Simulation summary

Crystal	System	Theory	Ga-O(ligand) bond order (Wiberg)	Lowest Ga–OH2 Wiberg bond index	Largest Ga–water Wiberg bond order
aqueous [Ga(NO2)(H2O)5]²⁺ ion	octahedral, singlet, ligand bound by 1 O; ligand, in any protonation state: nitrite	ωB97M-V/SMD//B3LYP-D4 with no outer waters	0.47	0.38	0.40